K4InBrCl4 (Cm)
functional: SCAN+rVV10
remark: doubtful
conduction-band effective mass: 0.67 mₑ

lead metastannate(11-20) (R-3, rhombohedral), t_film = 8.2 Å
functional: SevenNet-0 (machine-learned potential)
surface energy γ: 0.54 J m-2

Pd3Ti3Ge2Si, (10-10)-oriented slab, ~11 Å thick, indexed on the ordered crystal's axes, outermost Ge replaced by Sn
functional: HSE
D(E) averaged from about 0.2 eV below to about 0.2 eV above EF: 0.362 states/eV per atom
spin polarisation of the electronic states near the Fermi level: 3.86 %
maximum site-projected spin moment: 1.313 μB

Zn3NiZr2, (10-10)-oriented slab, ~9 Å thick, indexed on the ordered crystal's axes, outermost Zn replaced by Li
functional: GGA-PBEsol
electron work function: 3.54 eV

Ag5Al6 (C2/m)
functional: DFT-LDA
D(E) averaged from about 0.4 eV below to about 0.4 eV above EF: 0.299 states/eV per atom

Ti2LaKO6 (Imm2, orthorhombic), neutral K antisite on the La site, supercell size: 40 atoms
functional: r²SCAN
total spin magnetic moment of the cell: 2 μB
maximum site-projected spin moment: 0.129 μB

Ba2F2BrI (P4mm), neutral F interstitial, 24-atom cell
functional: HSE
remark: doubtful
total spin magnetic moment of the cell: 0.000 μB
maximum site-projected spin moment: 0.000 μB

Bi2SnHg(110) (Fm-3m, cubic), t_film = 8.1 Å
functional: HISS+SOC
computed bandgap: 0.00 eV

CdHg2Se3 (Cc), (010) surface, 13.0 Å film
functional: HSE
CBM depth below vacuum: 4.66 eV

ordered Sn0.25Ge0.75(11-20) (R-3, rhombohedral), t_film = 15.5 Å
functional: r2SCAN+SOC
remark: doubtful: it includes the strain energy of another functional's geometry
surface energy γ: 0.77 J m-2

ordered Ga0.25Al0.75N (Cc, monoclinic), neutral N vacancy (site 4 of 4), supercell size: 32 atoms, reference: pure elements
functional: r2SCAN+D4
E_f: 5.68 eV

Al2Mo5Ti (P-4m2, tetragonal), Zn atom occupying an Al lattice site, Zn doping level: 12.5%
functional: r²SCAN
unit cell dimension a: 4.971 Å
c lattice constant: 4.928 Å
average nearest-neighbor distance at the 12-coordinate dopant site: 2.769 Å
volume change per atom: -0.168 %

GaCo2Nb2Sb(110) (I-42d, tetragonal), t_film = 4.1 Å
functional: r2SCAN+rVV10
computed bandgap: 0.00 eV

Bi3Sr4Ba2O2(101) (I4/mmm, tetragonal), t_film = 9.9 Å
functional: WC
D(E) averaged from about 0.2 eV below to about 0.2 eV above EF: 0.699 states/eV per atom

Al12Co(001) (Im-3, cubic), t_film = 7.4 Å
functional: optPBE-vdW
electron work function: 4.15 eV

Cs2KCuF6 (Fm-3m), O substituting for F, 1 in 24
functional: r2SCAN+D4
total spin magnetic moment of the cell: 9 μB
maximum site-projected spin moment: 1.228 μB